Simulation summary

Compound	Symmetry	Method	Density [g/cm³]	Energy above competing phases [meV/atom]	Cohesive energy [eV/atom]
BaGa2As2O7	R32	r²SCAN	4.31	0	4.80